Simulation summary

a shorted capacitor of polar (Pca21) Hf0.5Zr0.5O2 (001) between Ti-ended TiN(111) electrodes, 10 cation planes thick, ordered alloy, rock-salt TiN strained to fit the film, abrupt single-domain model, polarization counted from cubic fluorite by LDA on r2SCAN+rVV10 geometries (remark: the same calculation in HSE06 missed its lab check; the film became distorted at an interface) => electron SBH at the interface on the head side of the polarization vector 0.33 eV
Pca2_1 Hf0.5Zr0.5O2(001) ferroelectric capacitor with Si-terminated CoSi2(001) electrodes under short-circuit boundary conditions, 8 cation planes thick, ordered alloy, fluorite-type CoSi2 strained to fit the film, abrupt single-domain model, polarization counted from cubic fluorite, with 1/2 O removed for each outermost cation at its top interface, polarized toward the top interface by r2SCAN+rVV10 (remark: the same calculation in HSE06 missed its lab check; the electrode is strained by up to 5.1%) => electron Schottky barrier height with polarization pointing away from the interface 1.50 eV, electron SBH at the interface on the head side of the polarization vector 1.30 eV, hole injection barrier at the electrode from which the polarization points away 3.08 eV, hole injection barrier at the electrode to which the polarization points 3.28 eV